First-principles data

HISS predicts that a dangling bond on an N atom bonded to three Ga, near the Al2O3–Al0.25Ga0.75N(0001) interface (1.0 Å into the Al0.25Ga0.75N from interface 2, the N face, (000-1), of Al0.25Ga0.75N against Al2O3, total charge +1, reaction: among the atoms of N-H + H on an anion, a step that breaks N-H and O-H and forms N-H and O-H) (remark: one path at one site in one model; a more direct path may be much lower; a higher saddle may be missing; more than one step, with one saddle converged; not checked against measurements) has a forward activation energy of 2.35 eV and a reverse energy barrier of 2.35 eV. DFT-PBEsol gives layered hexagonal (held flat) AlN with B on 16.7% of the cation sites and Y on 16.7% of the cation sites (stress-free, one quasi-random Al32B8Y8N48 cell) (remark: not checked against measurements) a unit-cell parameter a of 3.384 Å and a c-axis length of 4.443 Å. RPBE//rev-vdW-DF2 predicts that dissociation of cyclo[CH2CH2CH2CH2CH]* into cyclo[CH2CH2CH2CHCH]* and H* on the Al-terminated (001) slab of θ-CuAl2 (remark: not checked against measurements) has a reaction energy at infinite separation of the adsorbed species of 0.31 eV. a collision-limit estimate on r2SCAN-D4//PBE0-D3(BJ) with Lindemann falloff gives the gas-phase reaction CH3CH(CH3)CH2CH(CH3)CH3 → CH3CH(CH3)CH2CHCH3 + CH3 (remark: not checked against measurements) a log10 of the upper-bound first-order rate constant (s⁻¹) at 300 °C under 100 Pa of N2 of -9.5. BEEF-vdW on rescaled rev-vdW-DF2 geometries gives inward diffusion of B at the Pt(111) surface (2.1 B atoms/nm², from its most stable site on the surface to that up to 2.15 Å deep) (remark: not checked against measurements) an Ea (overall, without ZPE) of 0.00 eV. rev-vdW-DF2 gives CoH(PF2)(PF3)2(a) → CoH(PF3)2(a) + PF2(a), CoAl(110), Al/Co termination (remark: this method puts whole depositions too far uphill; the program warned about an electronic state) a reaction energy at infinite separation of the adsorbed species of 0.04 eV. harmonic transition-state theory on optB88-vdW//rev-vdW-DF2 predicts that SiH3_ads → SiH2_ads + H_ads on silicon-terminated NbSi2(10-12) (remark: the same calculation in rev-vdW-DF2 missed its lab check on barriers) has a log10 kf(200 °C) in s⁻¹ of 10.4, a log10 kf(300 °C) in s⁻¹ of 10.9, a log10 kf(400 °C) in s⁻¹ of 11.2 and a common logarithm of the rate constant of the back reaction in s⁻¹ per site, at 300 °C and unit coverages of 8.7. r2SCAN on HSE06 geometries gives a manganese-for-silicon substitution in 4H-SiC (space group P63mc) (4H polytype, charge -1, spin 2, on the quasi-cubic site of Si, about Cs symmetry, nucleus: Mn with 4 C at 2.01 to 2.04 Å, part of the defect and with the most spin) a spin density integrated over the atom's Voronoi cell of 3.639 electrons. r2SCAN+rVV10 with spin–orbit coupling gives Y substituting for W in free-standing monolayer 2H-WS2 (remark: such values missed their lab check) a (+/0) thermodynamic transition level above the valence band edge of -0.21 eV, a (+/0) thermodynamic transition level below the conduction band edge of 1.92 eV, a vacuum-referenced (+1/0) charge transition level of -5.93 eV, a (0/−) thermodynamic transition level above the valence band edge of 0.62 eV, a (0/−) thermodynamic transition level below the conduction band edge of 1.09 eV and a vacuum-referenced (0/-1) charge transition level of -5.10 eV. ωB97X-D3(BJ) gives gaseous SnCl(NH2)2⁺ (singlet, cation of: diamidochlorotin) a tin–chlorine distance of 2.230 Å, a distance from central Sn to ligand N of 1.917 Å, an angle Cl-Sn-N of 118 degrees and a θ(N–Sn–N) of 124 degrees. HSE06 on r2SCAN geometries predicts that InAs (F-43m) at 6.25% C occupancy of the In site (1.1×10²¹ C atoms per cm³) (periodic array of neutral dopants, at the undoped r2SCAN+rVV10 lattice, no spin-orbit coupling) (remark: not checked against measurements; its carriers are neither clearly free nor bound) has a valence-band shift ΔEv relative to the undoped crystal, aligned at the host cores of -0.047 eV, a Bloch character retained by the valence band edge of 88 % and a projection of the VBM state onto C of 0.9 %. HSE06 on r2SCAN geometries (VASP) gives the N vacancy at the intrinsic stacking fault on (111) in AlN (space group F-43m) (charge +1) (remark: not checked against measurements; uncertain by about 0.02 eV from the potential step across the fault) a dopant segregation energy at the site closest to the fault plane, taken from the side of the polar fault with the lower dopant energy, negative values meaning segregation is favored of 0.340 eV and a minimum segregation energy over sites near the planar fault, for the side of the polar fault on which the defect has the lower energy, negative if bound to the fault of 0.004 eV.